DFT results

Formula & Space group & Theory & Result \\
\hline
B5 C2 N5 & P3m1 & DFT (r2SCAN) & shear modulus 421 GPa; Young's modulus 932 GPa \\
NaCu(SO4)F & C2/c & DFT (r2SCAN) & largest atomic moment 0.72 μB; magnetisation 0.00 T; lead of parallel spins over the best other order -25 meV per magnetic atom \\